AlSiCN [P3m1, no. 156], (0001)-plane biaxial strain: +2.4%
functional: r2SCAN
remark: without LO-TO splitting
highest zone-center phonon: 774 cm⁻¹

BeZn2STe2 [P63mc, no. 186], (11-20)-plane biaxial strain: -3%
functional: HSE06
remark: without LO-TO splitting
highest zone-center phonon: 616 cm⁻¹

AuIn3As2Te2 [P-4m2]
functional: PET-OMat-S (machine-learned potential)
remark: without LO-TO splitting
highest zone-center phonon: 196 cm⁻¹

SrFe2O6 [P-31m], on the lattice of SrRu2O6
functional: PBEsol
remark: without LO-TO splitting
highest zone-center phonon: 631 cm⁻¹